DFT results

Calculations on ScLa2Ga3 [P4/mmm, no. 123] with PBEsol+SOC yield a theoretical band gap of 0.0 eV.